- monoclinic MoP2 (molybdenum diphosphide) (space group C2/m): r²SCAN shortest P nearest-neighbour distance 2.198 Å, maximum first-shell P–neighbour separation r_max 2.735 Å
- monoclinic ordered In0.5Al0.5Se (space group C2/c): PBEsol enthalpy of formation -0.6 eV/atom
- rhombohedral Y5N4 (space group R-3m): r2SCAN+D3(BJ) (remark: without LO-TO splitting) top zone-centre optical mode 529 cm-1
- cubic MgSnF6 (magnesium hexafluorostannate) (space group Fm-3m): LDA lowest optical phonon frequency at Γ (imaginary shown as negative) -61.54 cm-1